Simulation summary

- gaseous IrH(C2H4)(acac)(OH), acac: acetylacetonate: ωB97X-D3(BJ) μ 4.07 D